DFT results

Formula; Case; Functional; Remark; C_Q (e²qQ/h) of ⁷¹Ga [MHz]
amorphous-phase InGaZnO₄; "Ga atom (bonded to 4 O; 3.88 Å from the defect) at an O vacancy holding two H (charge +2; as one H on metal and a hydroxyl; the missing O was bonded to 3 In and 1 Zn; nearest metals In at 2.0 Å, In at 2.3 Å, In at 2.4 Å, Zn at 2.4 Å and Zn at 3.0 Å)"; LAK on r²SCAN geometries; "such values missed their lab check; a learned potential made the glass"; -9.4